DFT results

| Formula | Symmetry | Method | Mean electron effective mass [electron masses] |
|---|---|---|---|
| Pb2SSnTe2 | Cm | GGA-PBE | 0.16 |